## Cd<sub>7</sub>S<sub>2</sub>Se<sub>3</sub>Te<sub>2</sub> [Cm], Sb on the Te site (SbTe) (site 2 of 2), 1/6 substitution
mBEEF results
remark: doubtful: it includes the strain energy of another functional's geometry
substitution energy: 1.59 eV

## TaRuCo2 [I4/mmm], (100) surface, 7.4 Å film
DFT-r2SCAN results
theoretical band gap: 0.00 eV

## W<sub>3</sub>VS<sub>5</sub>Se<sub>3</sub> [P3m1], neutral vacancy on the Se sublattice (v<sub>Se</sub>) (site 3 of 3), vs. pure elements, 36 atoms/cell
SevenNet-l3i5 (machine-learned potential) results
remark: doubtful: it includes the strain energy of another functional's geometry
formation energy: 1.92 eV

## Rb<sub>3</sub>CrH<sub>6</sub> [Fm-3m], neutral vacancy on the Cr sublattice (VCr), 40-site supercell
DFT-r2SCAN results
remark: doubtful: the moment doesn't fit the electron count, so bands are partly filled on this k-mesh
theoretical widest gap near the Fermi level: 2.949 eV
theoretical gap between filled and empty levels: 0.000 eV